When orthorhombic Ta5B6 (Cmmm) is calculated with DFT (r2SCAN), the surface energy of the most stable facet and termination in the B-rich limit is 2.94 J m-2 and the work function Φ for the most stable facet and termination at the B-rich limit is 4.37 eV.